Relaxed structures from a DFT study of an N vacancy near the interface of pseudomorphic Al0.5Ga0.5N on GaN(0001)

They can include metastable forms and reference structures, such as a clean host or a free molecule. Learned potentials proposed many of the starting structures, and made any amorphous part.

A periodic cell (Al40Ga120N159, charge -2, net moment 1 μB), relaxed in r2SCAN:
319
Lattice="12.7344 0 0 0 11.0283 0 0 0 25.6158" pbc="T T T"
N 3.17 1.818 0.655
N 6.362 1.834 0.712
N 9.537 1.829 0.672
N 12.713 1.838 0.695
N 1.595 4.574 0.683
N 4.763 4.578 0.732
N 7.952 4.589 0.68
N 11.139 4.587 0.725
N 3.179 7.338 0.728
N 6.356 7.342 0.684
N 9.547 7.344 0.728
N 12.731 7.331 0.681
N 1.586 10.078 0.695
N 4.764 10.092 0.664
N 7.95 10.099 0.724
N 11.134 10.094 0.672
Ga 1.575 0.9 1.313
Ga 4.756 0.906 1.34
Ga 11.128 0.906 1.337
Ga 9.539 3.663 1.348
Ga 12.725 9.171 1.344
Ga 7.951 0.916 1.356
Ga 3.172 3.629 1.384
Ga 0.006 3.668 1.358
Ga 6.364 3.67 1.362
Ga 1.587 6.406 1.361
Ga 4.771 6.419 1.369
Ga 7.944 6.424 1.352
Ga 11.144 6.425 1.363
Ga 3.183 9.184 1.36
Ga 6.344 9.183 1.357
Ga 9.548 9.187 1.359
N 1.512 0.866 3.207
N 4.778 0.907 3.259
N 7.953 0.915 3.295
N 11.113 0.903 3.281
N 3.183 3.606 3.33
N 0.005 3.671 3.301
N 6.369 3.678 3.301
N 9.547 3.67 3.3
N 1.596 6.402 3.314
N 4.77 6.419 3.311
N 7.949 6.432 3.304
N 11.139 6.421 3.309
N 3.181 9.186 3.304
N 6.348 9.188 3.309
N 9.541 9.183 3.305
N 12.716 9.156 3.293
Ga 6.346 1.832 3.936
Ga 9.54 1.83 3.946
Ga 12.72 1.819 3.916
Ga 7.954 4.592 3.949
Ga 11.15 4.58 3.946
Ga 9.547 7.346 3.942
Ga 3.182 7.35 3.95
Ga 1.573 10.104 3.933
Ga 7.945 10.109 3.94
Ga 11.139 10.099 3.938
Ga 1.625 4.546 3.98
Ga 4.756 4.565 3.965
Ga 0.007 7.328 3.952
Ga 6.353 7.354 3.954
Ga 4.758 10.144 3.969
Ga 3.11 1.708 4.103
N 9.56 1.843 5.897
N 12.67 1.847 5.859
N 6.454 1.878 5.873
N 1.681 4.53 5.93
N 4.808 4.643 5.903
N 7.985 4.626 5.901
N 11.167 4.597 5.9
N 0.021 7.328 5.904
N 3.191 7.384 5.904
N 6.367 7.407 5.907
N 9.56 7.358 5.898
N 1.568 10.113 5.882
N 7.961 10.12 5.896
N 11.139 10.098 5.893
N 4.748 10.238 5.921
Ga 1.694 1.056 6.343
Ga 7.969 0.931 6.527
Ga 11.146 0.915 6.522
Ga 4.681 1.232 6.503
Ga 0.046 3.66 6.52
Ga 6.379 3.699 6.52
Ga 9.568 3.681 6.522
Ga 1.633 6.392 6.527
Ga 11.155 6.43 6.528
Ga 4.777 6.454 6.529
Ga 7.954 6.462 6.527
Ga 0.014 9.189 6.523
Ga 9.546 9.194 6.526
Ga 3.179 9.251 6.518
Ga 6.329 9.266 6.528
Ga 3.332 3.445 6.623
N 1.604 0.929 8.458
N 4.788 0.928 8.525
N 7.967 0.931 8.496
N 11.146 0.924 8.487
N 0.007 3.684 8.492
N 6.379 3.693 8.497
N 9.558 3.685 8.487
N 1.595 6.444 8.491
N 7.963 6.448 8.49
N 11.145 6.439 8.493
N 4.785 6.455 8.499
N -0.001 9.195 8.486
N 3.185 9.2 8.49
N 6.371 9.208 8.491
N 9.551 9.199 8.492
N 3.193 3.722 8.606
Ga 0.027 1.834 9.089
Ga 6.364 1.849 9.115
Ga 9.561 1.846 9.111
Ga 3.185 1.851 9.107
Ga 1.596 4.61 9.128
Ga 4.79 4.618 9.139
Ga 7.967 4.606 9.111
Ga 11.153 4.596 9.111
Ga 0.008 7.362 9.107
Ga 3.185 7.367 9.111
Ga 6.372 7.374 9.11
Ga 9.555 7.361 9.115
Ga 1.594 10.139 9.088
Ga 4.775 10.134 9.104
Ga 7.958 10.123 9.115
Ga 11.15 10.118 9.109
N -0.001 1.843 11.076
N 3.186 1.843 11.095
N 6.374 1.848 11.092
N 9.557 1.847 11.078
N 1.585 4.61 11.101
N 4.79 4.61 11.11
N 7.969 4.606 11.079
N 11.142 4.6 11.082
N 0.003 7.361 11.075
N 3.183 7.357 11.085
N 6.376 7.364 11.079
N 9.552 7.358 11.083
N 1.59 10.112 11.077
N 4.779 10.112 11.085
N 7.96 10.116 11.085
N 11.146 10.116 11.076
Ga 1.595 0.924 11.692
Ga 4.775 0.924 11.703
Ga 7.964 0.929 11.7
Ga 11.148 0.926 11.704
Ga 0.002 3.679 11.701
Ga 3.185 3.683 11.698
Ga 6.378 3.685 11.708
Ga 9.553 3.682 11.709
Ga 1.591 6.442 11.714
Ga 4.781 6.448 11.706
Ga 7.96 6.44 11.71
Ga 11.148 6.439 11.697
Ga 0.003 9.197 11.704
Ga 3.184 9.2 11.696
Ga 6.366 9.199 11.71
Ga 9.555 9.199 11.698
N 1.622 0.94 13.662
N 4.748 0.904 13.687
N 7.994 0.941 13.663
N 11.112 0.904 13.684
N 0.03 3.697 13.666
N 3.154 3.664 13.686
N 6.404 3.699 13.671
N 9.521 3.662 13.686
N 1.561 6.423 13.691
N 7.93 6.419 13.687
N 4.809 6.461 13.668
N 11.175 6.455 13.66
N 3.215 9.213 13.663
N 6.339 9.176 13.688
N 9.584 9.212 13.661
N 12.702 9.176 13.684
Ga 0.002 1.841 14.268
Al 3.185 1.843 14.25
Ga 6.369 1.841 14.268
Al 9.553 1.841 14.258
Al 1.594 4.599 14.254
Ga 4.777 4.6 14.265
Al 7.962 4.599 14.261
Ga 11.145 4.599 14.269
Al 0.001 7.357 14.258
Ga 3.185 7.36 14.271
Al 6.37 7.357 14.261
Ga 9.554 7.356 14.268
Ga 1.593 10.114 14.266
Al 4.776 10.114 14.256
Ga 7.962 10.114 14.269
Al 11.144 10.113 14.256
N 3.15 1.819 16.154
N 9.518 1.82 16.158
N 0.028 1.856 16.234
N 6.397 1.856 16.234
N 1.558 4.577 16.156
N 4.805 4.614 16.233
N 7.927 4.578 16.16
N 11.171 4.614 16.234
N 6.335 7.334 16.16
N 12.699 7.334 16.158
N 3.213 7.37 16.235
N 9.58 7.371 16.233
N 1.62 10.127 16.233
N 4.742 10.09 16.157
N 7.989 10.127 16.234
N 11.108 10.091 16.157
Al 1.596 0.922 16.79
Ga 4.767 0.915 16.794
Al 7.963 0.922 16.793
Ga 11.134 0.915 16.797
Al 0.004 3.679 16.791
Ga 3.175 3.672 16.793
Al 6.371 3.68 16.792
Ga 9.543 3.672 16.798
Ga 1.583 6.429 16.795
Al 4.779 6.436 16.792
Ga 7.951 6.43 16.799
Al 11.146 6.436 16.794
Al 3.187 9.193 16.792
Ga 6.359 9.187 16.797
Al 9.554 9.193 16.793
Ga 12.726 9.186 16.796
N 1.624 0.937 18.686
N 7.992 0.937 18.688
N 0.032 3.695 18.687
N 6.401 3.695 18.687
N 4.809 6.451 18.688
N 11.175 6.451 18.689
N 3.216 9.208 18.687
N 9.583 9.208 18.688
N 4.741 0.898 18.756
N 11.107 0.897 18.758
N 3.15 3.655 18.756
N 9.516 3.655 18.759
N 1.557 6.412 18.757
N 7.925 6.412 18.76
N 6.333 9.169 18.758
N 12.699 9.168 18.758
Ga 0.005 1.84 19.326
Al 3.177 1.833 19.325
Ga 6.372 1.841 19.327
Al 9.543 1.833 19.327
Al 1.585 4.59 19.325
Ga 4.781 4.597 19.328
Al 7.952 4.59 19.329
Ga 11.148 4.597 19.329
Al 6.36 7.346 19.329
Al 12.728 7.346 19.327
Ga 3.189 7.353 19.328
Ga 9.556 7.354 19.331
Ga 1.597 10.111 19.326
Al 4.769 10.104 19.326
Ga 7.964 10.111 19.329
Al 11.135 10.103 19.327
N 3.143 1.812 21.213
N 9.51 1.813 21.216
N 1.553 4.569 21.214
N 7.919 4.57 21.219
N 6.327 7.325 21.219
N 12.695 7.323 21.217
N 4.737 10.082 21.214
N 11.101 10.081 21.215
N 0.026 1.851 21.285
N 6.395 1.852 21.286
N 4.803 4.608 21.286
N 11.169 4.609 21.287
N 3.212 7.362 21.286
N 9.578 7.364 21.29
N 1.619 10.12 21.284
N 7.986 10.121 21.287
Al 1.591 0.915 21.858
Ga 4.762 0.907 21.859
Al 7.959 0.916 21.863
Ga 11.127 0.907 21.859
Al 0.002 3.675 21.861
Ga 3.171 3.666 21.861
Al 6.367 3.674 21.865
Ga 9.537 3.666 21.864
Ga 1.58 6.42 21.866
Al 4.776 6.428 21.867
Ga 7.945 6.422 21.867
Al 11.143 6.43 21.866
Al 3.185 9.184 21.858
Ga 6.354 9.178 21.863
Al 9.55 9.187 21.865
Ga 12.719 9.176 21.86
N 1.619 0.928 23.744
N 0.032 3.695 23.748
N 3.217 9.197 23.744
N 4.736 0.889 23.808
N 7.989 0.93 23.75
N 11.098 0.888 23.808
N 3.144 3.647 23.81
N 9.511 3.649 23.816
N 6.397 3.692 23.753
N 1.554 6.402 23.818
N 4.806 6.443 23.758
N 7.919 6.406 23.82
N 11.173 6.446 23.756
N 6.328 9.16 23.814
N 9.579 9.202 23.754
N 12.69 9.156 23.81
Al 3.174 1.826 24.392
Ga 6.366 1.835 24.392
Al 9.54 1.828 24.4
Ga 12.728 1.836 24.38
Al 1.588 4.581 24.409
Ga 4.771 4.586 24.406
Al 7.949 4.585 24.405
Ga 11.144 4.589 24.398
Ga 3.184 7.345 24.402
Al 6.356 7.342 24.409
Ga 9.551 7.347 24.4
Al 12.728 7.338 24.406
Ga 1.592 10.095 24.38
Al 4.765 10.096 24.396
Ga 7.956 10.104 24.397
Al 11.133 10.097 24.398

A periodic cell (Al40Ga120N159, charge -1), relaxed in r2SCAN:
319
Lattice="12.7344 0 0 0 11.0283 0 0 0 25.6158" pbc="T T T"
N 1.566 4.63 0.648
N 0.011 1.853 0.738
N 3.182 1.872 0.668
N 6.36 1.854 0.736
N 9.549 1.852 0.694
N 4.799 4.632 0.692
N 7.96 4.611 0.682
N 11.142 4.613 0.728
N 3.184 7.379 0.716
N 6.371 7.381 0.677
N 9.552 7.372 0.73
N 12.727 7.381 0.677
N 1.596 10.147 0.739
N 4.771 10.144 0.691
N 7.962 10.134 0.735
N 11.139 10.132 0.689
Ga 3.178 3.73 1.277
Ga 9.545 3.69 1.349
Ga 7.951 6.448 1.344
Ga 1.582 6.458 1.33
Ga 4.784 6.465 1.341
Ga 6.358 9.215 1.347
Ga 12.731 9.215 1.348
Ga 7.956 0.945 1.374
Ga 11.145 0.938 1.363
Ga 1.622 0.962 1.394
Ga 4.747 0.955 1.379
Ga 0.006 3.695 1.355
Ga 6.371 3.695 1.353
Ga 11.149 6.455 1.357
Ga 3.188 9.218 1.359
Ga 9.556 9.213 1.362
N 3.181 3.824 3.176
N 7.945 0.944 3.329
N 11.156 0.941 3.322
N 4.721 0.97 3.34
N 0.002 3.685 3.303
N 6.367 3.686 3.302
N 9.548 3.686 3.303
N 7.955 6.444 3.3
N 11.145 6.446 3.308
N 1.577 6.482 3.28
N 4.789 6.484 3.286
N 0.001 9.222 3.3
N 3.185 9.212 3.302
N 6.362 9.222 3.299
N 9.552 9.206 3.314
N 1.651 0.974 3.353
Ga 1.583 4.643 3.905
Ga 4.783 4.643 3.901
Ga 7.954 4.6 3.943
Ga 11.146 4.599 3.94
Ga 3.182 7.373 3.928
Ga 6.37 7.383 3.942
Ga 9.549 7.36 3.941
Ga 12.731 7.382 3.943
Ga 7.954 10.126 3.946
Ga 0.042 1.846 3.98
Ga 6.324 1.846 3.979
Ga 9.552 1.848 3.956
Ga 1.604 10.143 3.951
Ga 4.762 10.144 3.952
Ga 11.146 10.127 3.95
Ga 3.191 2.063 4.064
N 0.121 1.785 5.936
N 6.241 1.785 5.935
N 9.55 1.812 5.911
N 1.566 4.618 5.859
N 4.804 4.624 5.856
N 7.953 4.562 5.898
N 11.147 4.56 5.896
N 3.182 7.323 5.882
N 6.381 7.341 5.895
N 9.549 7.336 5.898
N 12.719 7.335 5.896
N 1.576 10.028 5.891
N 4.784 10.034 5.892
N 7.958 10.102 5.901
N 11.14 10.1 5.904
Ga 3.188 3.566 6.249
Ga 7.904 0.911 6.532
Ga 11.194 0.91 6.533
Ga 0.03 3.639 6.518
Ga 6.335 3.64 6.516
Ga 9.55 3.652 6.53
Ga 1.589 6.42 6.519
Ga 4.777 6.424 6.519
Ga 7.956 6.406 6.523
Ga 11.142 6.404 6.524
Ga 3.18 9.148 6.524
Ga 6.373 9.173 6.533
Ga 9.548 9.183 6.531
Ga 12.724 9.168 6.534
Ga 1.845 0.814 6.61
Ga 4.51 0.82 6.604
N 3.182 3.602 8.351
N 7.957 0.898 8.492
N 11.139 0.897 8.491
N 6.367 3.65 8.481
N 12.73 3.649 8.482
N 9.549 3.655 8.489
N 1.592 6.404 8.479
N 4.771 6.405 8.481
N 7.959 6.409 8.483
N 11.138 6.408 8.486
N 3.18 9.158 8.496
N 6.368 9.16 8.494
N 9.548 9.17 8.492
N 12.729 9.158 8.495
N 1.568 0.875 8.575
N 4.791 0.878 8.566
Ga 3.181 1.807 9.115
Ga 6.366 1.814 9.121
Ga 9.549 1.815 9.109
Ga 12.727 1.813 9.124
Ga 1.619 4.545 9.055
Ga 4.745 4.544 9.058
Ga 7.953 4.572 9.109
Ga 11.145 4.57 9.112
Ga 0.001 7.32 9.113
Ga 3.18 7.321 9.114
Ga 6.364 7.321 9.113
Ga 9.548 7.33 9.114
Ga 1.586 10.068 9.143
Ga 4.776 10.071 9.138
Ga 7.953 10.088 9.12
Ga 11.144 10.089 9.118
N 1.601 4.569 11.04
N 4.762 4.567 11.045
N 3.183 1.824 11.085
N 6.369 1.821 11.091
N 9.55 1.819 11.073
N 12.723 1.821 11.093
N 7.959 4.578 11.072
N 11.139 4.575 11.078
N 0 7.329 11.074
N 3.179 7.326 11.079
N 6.368 7.33 11.074
N 9.546 7.333 11.079
N 1.588 10.076 11.104
N 4.775 10.08 11.096
N 7.954 10.089 11.085
N 11.143 10.091 11.079
Ga 1.589 0.901 11.696
Ga 4.772 0.899 11.707
Ga 7.959 0.903 11.705
Ga 11.137 0.901 11.717
Ga 0.006 3.662 11.692
Ga 3.179 3.656 11.708
Ga 6.36 3.662 11.691
Ga 9.547 3.656 11.708
Ga 1.589 6.401 11.698
Ga 4.774 6.403 11.688
Ga 7.956 6.412 11.71
Ga 11.141 6.414 11.7
Ga 3.183 9.162 11.715
Ga 6.365 9.165 11.718
Ga 9.55 9.173 11.703
Ga 12.728 9.164 11.719
N 1.621 0.924 13.66
N 4.743 0.888 13.684
N 7.99 0.925 13.663
N 11.108 0.888 13.688
N 3.151 3.648 13.682
N 9.518 3.646 13.681
N 0.033 3.686 13.655
N 6.395 3.685 13.654
N 1.558 6.399 13.675
N 4.806 6.436 13.651
N 7.927 6.403 13.682
N 11.172 6.439 13.658
N 3.214 9.192 13.67
N 6.337 9.158 13.688
N 9.581 9.196 13.661
N 12.699 9.157 13.689
Ga 0.001 1.829 14.268
Al 3.182 1.826 14.256
Ga 6.366 1.829 14.268
Al 9.55 1.827 14.262
Al 1.591 4.584 14.26
Ga 4.775 4.584 14.271
Al 7.957 4.583 14.257
Ga 11.143 4.584 14.269
Al 0 7.338 14.259
Ga 3.184 7.335 14.269
Al 6.365 7.338 14.258
Ga 9.55 7.341 14.272
Ga 1.591 10.098 14.272
Al 4.775 10.098 14.261
Ga 7.959 10.098 14.274
Al 11.14 10.098 14.263
N 3.15 1.814 16.156
N 9.517 1.814 16.159
N 0.028 1.851 16.232
N 6.396 1.851 16.232
N 1.558 4.571 16.158
N 4.804 4.607 16.233
N 7.925 4.57 16.156
N 11.171 4.607 16.232
N 6.332 7.326 16.157
N 12.701 7.326 16.157
N 3.212 7.362 16.233
N 9.579 7.364 16.234
N 1.619 10.121 16.234
N 4.742 10.085 16.159
N 7.988 10.121 16.236
N 11.108 10.085 16.16
Al 1.595 0.918 16.794
Ga 4.767 0.911 16.798
Al 7.962 0.918 16.796
Ga 11.134 0.91 16.801
Al 0.003 3.674 16.795
Ga 3.175 3.666 16.799
Al 6.371 3.674 16.795
Ga 9.542 3.667 16.8
Ga 1.583 6.423 16.801
Al 4.779 6.431 16.797
Ga 7.95 6.423 16.8
Al 11.146 6.431 16.796
Al 3.187 9.188 16.794
Ga 6.358 9.181 16.8
Al 9.554 9.188 16.799
Ga 12.725 9.181 16.8
N 1.626 0.942 18.689
N 7.994 0.941 18.691
N 0.033 3.698 18.69
N 6.402 3.698 18.69
N 4.81 6.456 18.691
N 11.176 6.456 18.691
N 3.218 9.213 18.689
N 9.585 9.213 18.693
N 4.742 0.903 18.759
N 11.109 0.902 18.761
N 3.15 3.66 18.76
N 9.518 3.659 18.761
N 1.558 6.418 18.761
N 7.926 6.417 18.76
N 6.335 9.174 18.761
N 12.7 9.174 18.761
Ga 0.006 1.844 19.331
Al 3.178 1.838 19.329
Ga 6.374 1.844 19.331
Al 9.545 1.838 19.332
Al 1.586 4.596 19.329
Ga 4.783 4.602 19.33
Al 7.954 4.596 19.33
Ga 11.149 4.602 19.332
Ga 3.19 7.361 19.33
Al 6.363 7.354 19.33
Ga 9.557 7.36 19.333
Al 12.728 7.354 19.331
Ga 1.599 10.117 19.331
Al 4.77 10.11 19.33
Ga 7.966 10.117 19.334
Al 11.137 10.11 19.333
N 3.147 1.827 21.22
N 9.515 1.826 21.224
N 1.554 4.584 21.22
N 7.925 4.584 21.221
N 6.334 7.343 21.221
N 12.696 7.343 21.221
N 4.739 10.098 21.221
N 11.106 10.099 21.225
N 0.03 1.864 21.29
N 6.399 1.864 21.29
N 4.808 4.624 21.29
N 11.172 4.623 21.292
N 3.214 7.383 21.289
N 9.581 7.381 21.294
N 1.622 10.138 21.291
N 7.99 10.138 21.295
Al 1.595 0.932 21.865
Ga 4.766 0.924 21.864
Al 7.963 0.932 21.87
Ga 11.133 0.924 21.87
Al 0.001 3.687 21.863
Ga 3.174 3.682 21.86
Al 6.374 3.687 21.863
Ga 9.541 3.68 21.868
Ga 1.581 6.442 21.858
Al 4.78 6.45 21.86
Ga 7.95 6.438 21.866
Al 11.146 6.446 21.867
Al 3.188 9.207 21.868
Ga 6.357 9.197 21.868
Al 9.555 9.204 21.87
Ga 12.725 9.198 21.868
N 4.813 6.479 23.748
N 4.74 0.917 23.818
N 11.108 0.916 23.827
N 1.627 0.958 23.755
N 7.995 0.957 23.764
N 0.03 3.708 23.752
N 3.149 3.677 23.814
N 6.409 3.708 23.752
N 9.517 3.669 23.824
N 1.555 6.437 23.81
N 7.925 6.428 23.821
N 11.178 6.469 23.759
N 3.219 9.234 23.76
N 6.332 9.192 23.825
N 9.587 9.227 23.763
N 12.7 9.192 23.825
Ga 0.009 1.855 24.404
Al 3.18 1.855 24.396
Ga 6.369 1.855 24.403
Al 9.548 1.851 24.412
Al 1.579 4.616 24.382
Ga 4.79 4.621 24.373
Al 7.957 4.608 24.403
Ga 11.148 4.612 24.397
Ga 3.188 7.376 24.387
Al 6.365 7.371 24.4
Ga 9.556 7.371 24.398
Al 12.729 7.371 24.4
Ga 1.598 10.137 24.406
Al 4.771 10.132 24.411
Ga 7.965 10.131 24.403
Al 11.139 10.126 24.41

A periodic cell (Al40Ga120N159, charge -1), relaxed in r2SCAN:
319
Lattice="12.7344 0 0 0 11.0283 0 0 0 25.6158" pbc="T T T"
N 3.149 1.819 0.668
N 6.332 1.827 0.739
N 9.517 1.828 0.676
N 12.693 1.838 0.693
N 1.585 4.573 0.689
N 4.75 4.576 0.742
N 7.939 4.588 0.685
N 11.127 4.584 0.725
N 3.17 7.338 0.731
N 6.345 7.347 0.689
N 9.536 7.343 0.728
N 12.72 7.324 0.679
N 1.573 10.071 0.695
N 4.751 10.11 0.689
N 7.937 10.101 0.731
N 11.12 10.093 0.671
Ga 1.548 0.892 1.29
Ga 11.108 0.903 1.329
Ga 9.528 3.663 1.344
Ga 7.934 6.425 1.349
Ga 12.708 9.164 1.331
Ga 4.721 0.917 1.379
Ga 7.934 0.915 1.359
Ga 3.159 3.63 1.383
Ga 6.354 3.67 1.365
Ga 12.727 3.668 1.352
Ga 1.577 6.406 1.356
Ga 4.763 6.421 1.364
Ga 11.132 6.422 1.356
Ga 3.173 9.182 1.355
Ga 6.333 9.187 1.358
Ga 9.534 9.185 1.354
N 1.465 0.841 3.187
N 4.699 0.942 3.341
N 7.922 0.917 3.305
N 11.087 0.898 3.279
N 3.173 3.596 3.346
N 6.363 3.676 3.309
N 9.537 3.668 3.299
N 12.733 3.667 3.301
N 1.59 6.395 3.316
N 4.764 6.419 3.311
N 7.939 6.436 3.304
N 11.128 6.416 3.306
N 12.694 9.141 3.282
N 3.174 9.181 3.304
N 6.328 9.201 3.316
N 9.525 9.182 3.304
Ga 9.518 1.83 3.941
Ga 12.685 1.816 3.9
Ga 7.951 4.596 3.945
Ga 11.14 4.578 3.938
Ga 3.177 7.344 3.945
Ga 9.54 7.345 3.938
Ga 12.729 7.316 3.945
Ga 1.55 10.07 3.902
Ga 7.934 10.11 3.942
Ga 11.125 10.093 3.93
Ga 6.325 1.839 3.952
Ga 1.614 4.547 3.98
Ga 4.759 4.572 3.955
Ga 6.347 7.36 3.951
Ga 4.74 10.145 3.982
Ga 2.993 1.721 4.068
N 9.566 1.842 5.894
N 12.7 1.835 5.854
N 6.436 1.878 5.892
N 1.712 4.501 5.936
N 8.001 4.629 5.899
N 11.18 4.589 5.894
N 4.85 4.66 5.895
N 0.028 7.307 5.899
N 3.201 7.373 5.9
N 6.373 7.418 5.905
N 9.567 7.357 5.894
N 1.565 10.061 5.855
N 7.962 10.125 5.898
N 11.143 10.094 5.885
N 4.74 10.259 5.937
Ga 1.684 0.96 6.252
Ga 7.976 0.932 6.532
Ga 11.155 0.909 6.516
Ga 0.054 3.657 6.515
Ga 6.412 3.708 6.529
Ga 9.582 3.681 6.523
Ga 1.644 6.381 6.527
Ga 11.157 6.422 6.527
Ga 4.794 6.468 6.534
Ga 7.962 6.468 6.527
Ga 0.004 9.165 6.516
Ga 3.186 9.232 6.518
Ga 9.548 9.194 6.525
Ga 6.335 9.274 6.533
Ga 4.723 1.209 6.601
Ga 3.412 3.51 6.605
N 1.654 0.952 8.354
N 7.986 0.933 8.496
N 11.169 0.924 8.475
N 0.023 3.686 8.479
N 6.394 3.695 8.498
N 9.573 3.686 8.484
N 1.609 6.443 8.485
N 7.974 6.449 8.487
N 11.158 6.441 8.488
N 4.795 6.455 8.498
N 0.015 9.2 8.474
N 3.201 9.202 8.482
N 6.382 9.209 8.491
N 9.562 9.2 8.487
N 4.818 0.928 8.563
N 3.211 3.716 8.568
Ga 0.055 1.834 9.057
Ga 9.583 1.848 9.111
Ga 3.209 1.856 9.115
Ga 6.399 1.857 9.14
Ga 1.612 4.61 9.119
Ga 4.806 4.62 9.142
Ga 7.985 4.61 9.116
Ga 11.167 4.598 9.111
Ga 0.022 7.364 9.105
Ga 3.195 7.368 9.114
Ga 6.385 7.374 9.115
Ga 9.567 7.362 9.116
Ga 4.791 10.124 9.12
Ga 7.972 10.124 9.12
Ga 11.161 10.118 9.105
Ga 1.613 10.153 9.056
N 0.022 1.839 11.043
N 1.601 10.127 11.043
N 3.196 1.846 11.085
N 9.573 1.849 11.073
N 6.389 1.852 11.102
N 1.602 4.609 11.085
N 4.798 4.61 11.103
N 7.981 4.608 11.078
N 11.157 4.6 11.076
N 0.016 7.364 11.068
N 3.192 7.361 11.08
N 6.386 7.365 11.078
N 9.563 7.36 11.079
N 4.79 10.114 11.086
N 7.971 10.118 11.084
N 11.157 10.118 11.066
Ga 1.607 0.927 11.696
Ga 4.788 0.927 11.707
Ga 7.981 0.929 11.707
Ga 11.166 0.928 11.696
Ga 0.017 3.676 11.69
Ga 3.195 3.686 11.706
Ga 6.39 3.691 11.715
Ga 9.566 3.684 11.711
Ga 1.601 6.442 11.712
Ga 7.971 6.443 11.714
Ga 11.16 6.441 11.697
Ga 4.79 6.451 11.708
Ga 0.017 9.203 11.694
Ga 3.189 9.205 11.691
Ga 6.378 9.199 11.717
Ga 9.567 9.2 11.7
N 1.63 0.942 13.656
N 4.754 0.907 13.684
N 8.003 0.942 13.664
N 11.123 0.907 13.673
N 0.039 3.695 13.653
N 3.161 3.665 13.683
N 6.41 3.702 13.671
N 9.529 3.663 13.683
N 1.568 6.422 13.684
N 7.937 6.421 13.686
N 4.815 6.462 13.665
N 11.183 6.456 13.655
N 3.219 9.216 13.654
N 6.346 9.178 13.688
N 9.592 9.214 13.658
N 12.713 9.179 13.671
Ga 0.009 1.842 14.27
Al 3.192 1.844 14.255
Ga 6.377 1.843 14.272
Al 9.563 1.843 14.258
Al 1.599 4.599 14.255
Ga 4.783 4.603 14.271
Al 7.97 4.601 14.265
Ga 11.154 4.6 14.268
Al 0.008 7.36 14.255
Ga 3.19 7.362 14.27
Al 6.376 7.359 14.264
Ga 9.562 7.358 14.27
Ga 1.599 10.116 14.269
Al 4.781 10.115 14.257
Ga 7.97 10.115 14.273
Al 11.153 10.115 14.253
N 3.153 1.821 16.155
N 9.522 1.821 16.157
N 0.032 1.857 16.232
N 6.4 1.857 16.234
N 1.56 4.578 16.154
N 4.808 4.615 16.234
N 7.931 4.579 16.161
N 11.176 4.614 16.231
N 6.338 7.335 16.161
N 12.703 7.336 16.154
N 3.216 7.372 16.233
N 9.584 7.372 16.232
N 1.623 10.128 16.232
N 4.744 10.091 16.156
N 7.992 10.128 16.234
N 11.113 10.092 16.153
Al 1.598 0.923 16.794
Ga 4.769 0.916 16.798
Al 7.966 0.923 16.795
Ga 11.137 0.915 16.799
Al 0.006 3.68 16.794
Ga 3.178 3.673 16.798
Al 6.373 3.681 16.796
Ga 9.546 3.673 16.801
Ga 1.585 6.43 16.797
Al 4.781 6.438 16.796
Ga 7.954 6.431 16.803
Al 11.149 6.437 16.794
Al 3.189 9.194 16.795
Ga 6.361 9.188 16.8
Al 9.558 9.194 16.794
Ga 12.728 9.188 16.799
N 1.623 0.937 18.689
N 7.99 0.938 18.69
N 0.032 3.695 18.689
N 6.399 3.695 18.691
N 4.807 6.452 18.691
N 11.174 6.452 18.689
N 3.215 9.208 18.69
N 9.582 9.209 18.689
N 4.74 0.899 18.759
N 11.106 0.898 18.76
N 3.148 3.656 18.759
N 9.515 3.656 18.761
N 1.556 6.413 18.758
N 7.923 6.413 18.763
N 6.332 9.17 18.761
N 12.698 9.169 18.759
Ga 0.003 1.841 19.329
Al 3.175 1.833 19.329
Ga 6.37 1.841 19.332
Al 9.541 1.833 19.33
Al 1.584 4.59 19.328
Ga 4.779 4.598 19.332
Al 7.95 4.59 19.333
Ga 11.146 4.598 19.33
Al 6.358 7.348 19.333
Al 12.726 7.346 19.329
Ga 3.188 7.354 19.331
Ga 9.555 7.354 19.332
Ga 1.596 10.111 19.33
Al 4.767 10.105 19.33
Ga 7.962 10.112 19.332
Al 11.133 10.104 19.329
N 3.138 1.812 21.22
N 9.502 1.813 21.221
N 1.548 4.569 21.218
N 7.912 4.569 21.224
N 6.321 7.327 21.225
N 12.69 7.323 21.219
N 4.731 10.084 21.22
N 11.095 10.081 21.218
N 0.02 1.851 21.29
N 6.388 1.852 21.292
N 4.798 4.608 21.293
N 11.164 4.608 21.29
N 3.207 7.363 21.292
N 9.572 7.365 21.293
N 1.614 10.12 21.29
N 7.979 10.123 21.293
Al 1.585 0.915 21.861
Ga 4.756 0.908 21.864
Al 7.95 0.917 21.868
Ga 11.12 0.907 21.859
Ga 3.165 3.665 21.864
Al 6.36 3.673 21.871
Ga 9.531 3.666 21.865
Al 12.73 3.676 21.861
Ga 1.575 6.42 21.866
Al 4.771 6.428 21.871
Ga 7.939 6.423 21.868
Al 11.137 6.43 21.865
Al 3.181 9.185 21.863
Ga 6.347 9.18 21.869
Al 9.543 9.187 21.865
Ga 12.713 9.176 21.859
N 1.609 0.928 23.751
N 4.724 0.89 23.818
N 7.973 0.932 23.761
N 11.085 0.888 23.811
N 3.135 3.646 23.818
N 9.5 3.649 23.82
N 0.024 3.695 23.751
N 6.386 3.688 23.765
N 1.546 6.401 23.822
N 4.798 6.442 23.765
N 7.909 6.406 23.825
N 11.163 6.445 23.757
N 3.212 9.198 23.753
N 6.315 9.163 23.825
N 9.567 9.202 23.757
N 12.68 9.154 23.812
Al 3.163 1.826 24.397
Ga 6.348 1.831 24.406
Al 9.526 1.828 24.399
Ga 12.714 1.837 24.374
Al 1.579 4.581 24.408
Ga 4.761 4.585 24.408
Al 7.939 4.585 24.406
Ga 11.134 4.589 24.394
Ga 3.175 7.345 24.4
Al 6.348 7.344 24.409
Ga 9.541 7.346 24.396
Al 12.719 7.335 24.401
Ga 1.581 10.091 24.375
Al 4.756 10.103 24.409
Ga 7.945 10.104 24.399
Al 11.122 10.096 24.394
